DFT results

## amorphous form of InGaZnO₄, In atom (bonded to 5 O; 3.91 Å from the defect) at an O vacancy (charge 0; the missing O was bonded to 1 In, 2 Ga and 1 Zn; nearest metals Ga at 1.5 Å, Ga at 1.7 Å, Zn at 2.2 Å, In at 2.4 Å and Ga at 3.5 Å)
r2SCAN results
remark: such values missed their lab check, which had only other elements; a learned potential made the glass
QCC C_Q for In-115: 93 MHz
electric field gradient asymmetry parameter: 0.71